Formula	Symmetry	Method	Remark	Highest Γ-point phonon frequency [cm-1]
CaHe2ZrF6	#225	PET-MAD-S 1.6+D3(BJ) (machine-learned potential)	without LO-TO splitting	580